DFT results

PBEsol run on MgNiO2 (Pmmm, no. 47), uniaxially strained by -1.5% along [001] finished: net magnetic moment μ = 0.00 μB/atom
HSEsol run on Sc3AlN4 (I4/mmm, no. 139), (001) plane strained biaxially by -1% finished: calculated E_g^dir = 1.302 eV
rev-vdW-DF2 run on TaFe4Pd (F-43m, no. 216) finished: net magnetic moment μ = 1.06 μB/atom
PET-OMat-S (machine-learned potential) run on W2GeC (P63/mmc, no. 194) (remark: without LO-TO splitting) finished: highest Γ-point phonon frequency = 585 cm⁻¹
LDA run on HfMoSe3Te (P3m1, no. 156), with the lattice vectors of TiMoSe3Te finished: electronic density of states near the Fermi level (within about 0.2 eV) = 0.241 states/eV per atom
r²SCAN run on LiAlS2 (I-42d, no. 122) finished: calculated E_g^dir = 4.027 eV
evGW@r2SCAN run on Na2PtSe2 (Cmc21, no. 36), ε = +2.4% along [010], all other strain components zero finished: calculated E_g^dir = 2.889 eV
AM05 run on Ti2FeIr2PdAl2 (P-4m2), +1% biaxial strain in the (001) plane finished: electronic density of states near the Fermi level (within about 0.2 eV) = 0.539 states/eV per atom, spin polarization near the Fermi level = 40.26 %, maximum local spin moment = 0.750 μ_B
DD-r2SCANH+SOC run on MgLa2SiO6 (I4/m, no. 87), (001) plane strained biaxially by -2.4% finished: calculated bandgap = 5.37 eV
r2SCAN+D3(BJ) run on Ba2ZnCu (P4/mmm, no. 123) finished: electronic density of states near the Fermi level (within about 0.2 eV) = 1.071 states/eV per atom
r²SCAN run on Au2TeS (Cmc21) finished: formation energy from the elements = 0.05 eV atom⁻¹
r²SCAN run on Ba3SrHf2Se8 (C2) finished: average high-frequency dielectric constant = 4.858, long-wavelength index of refraction (isotropic average) = 2.204
HSE06 run on Ni2Ge (P-62m, no. 189) (remark: doubtful: it includes the strain energy of another functional's geometry) finished: formation energy from the elements = -0.35 eV atom⁻¹; vs expt.: Ni2Ge (Pnma): formation enthalpy = -26.3 kcal/mol (298 K)
PET-OMAD-S (machine-learned potential) run on Ti2Pt2GeSn (R3m, no. 160) finished: lowest Γ-point phonon frequency excluding acoustic modes (imaginary reported as negative) = 73.48 cm⁻¹
HSE06 run on Li3Nb3Fe2OsSn3 (Imm2) finished: mean bond length at the Os site for 8-fold coordination = 2.714 Å
PBEsol run on Ca2LaS3 (P-3m1, no. 164) finished: electronic density of states near the Fermi level (within about 0.2 eV) = 0.271 states/eV per atom, modulus of rigidity (Hill average) = 42.25 GPa, Young's modulus E in the Hill approximation = 105.2 GPa, single-crystal elastic constant C11 = 121.0 GPa, single-crystal elastic constant C12 = 35.51 GPa, single-crystal elastic constant C13 = 49.19 GPa
PET-OMAD-S (machine-learned potential) run on HfZr3Ga4Sb4 (I4mm, no. 107) finished: V/N = 20.9 Å³/atom
r2SCAN+D3(BJ) run on BeSe (P-3m1, no. 164), with the lattice vectors of BeS finished: mean NN distance = 2.150 Å, avg. NN distance at the Se site (4 neighbors) = 2.182 Å
MACE-MPA-0 (machine-learned potential) run on Mn2Fe2PdCo (P2/m, no. 10) finished: modulus of rigidity (Hill average) = 71.11 GPa, Young's modulus E in the Hill approximation = 168.9 GPa, Poisson's ratio (Hill) = 0.188, longitudinal wave velocity of the polycrystalline aggregate = 4.609 km s⁻¹, polycrystalline shear wave velocity = 2.858 km s⁻¹, θ_D^el = 406.4 K
HSE06 run on GaNbF6 (Fm-3m, no. 225) finished: ρ = 2.436 g/cm3, mean NN distance = 1.992 Å, lattice parameter a = 9.103 Å, avg. NN distance at the Ga site (6 neighbors) = 2.654 Å
PET-OMat-S (machine-learned potential) run on VPd5 (Cmmm) (remark: without LO-TO splitting) finished: highest Γ-point phonon frequency = 214 cm⁻¹
r²SCAN run on W3Rh5 (Amm2, no. 38) finished: electron-phonon interaction constant lambda = 0.456, electron mean free path at 300 K = 4.554 nm
PBEsol run on K4SSe (P4/mmm, no. 123) finished: formation energy from the elements = -1.08 eV atom⁻¹
HISS run on ZrMoZn6 (P4/mmm) finished: V/N = 15.7 Å³/atom